Compound & Space group & Case & Method & Work function [eV] \\
\hline
Fe8Ga & R-3 & (11-26) surface & DFT-r2SCAN & 4.07 \\